First-principles data

HfZr2C3 (space group P3m1), +0.8% biaxial strain in the (0001) plane / SevenNet-l3i5 (machine-learned potential) / total energy per atom referenced to zero strain 1.357 meV per atom / mean biaxial stress (tension positive) 1.637 GPa
FeMn3B2 (space group Fmm2), +2% biaxial strain in the (001) plane, other dimensions held / PET-OMat-S (machine-learned potential) / total energy per atom referenced to zero strain 9.661 meV per atom / mean biaxial stress (tension positive) 8.362 GPa
hexagonal delafossite ScCuO2, -3% uniaxial deformation along [1-100], cell otherwise fixed / r2SCAN+D3(BJ)-ATM / total energy per atom referenced to zero strain 8.387 meV per atom / uniaxial tensile stress (negative in compression) -7.233 GPa
Ti7MnGe4 (space group C2/m), +0.8% (001) biaxial strain / PET-OMAD-S (machine-learned potential) / total energy per atom referenced to zero strain 1.936 meV per atom / mean biaxial stress (tension positive) 2.538 GPa
MgHg3SSe2Te (space group Cm), (100)-plane biaxial strain: +2.4%, cell clamped out of plane / PBEsol / total energy per atom referenced to zero strain 10.90 meV per atom / mean biaxial stress (tension positive) 2.430 GPa
zinc blende GaN (space group F-43m), +1% (110) biaxial strain / PET-OMat-S (machine-learned potential) / total energy per atom referenced to zero strain 2.729 meV per atom / mean biaxial stress (tension positive) 3.662 GPa
TaIrGe (space group F-43m), +2.4% (110) biaxial strain / r2SCAN / total energy per atom referenced to zero strain 21.39 meV per atom / mean biaxial stress (tension positive) 7.728 GPa
LuSb2O4Cl (space group P4/mmm), +1.6% (100) biaxial strain / r2SCAN / total energy per atom referenced to zero strain 3.058 meV per atom / mean biaxial stress (tension positive) 1.955 GPa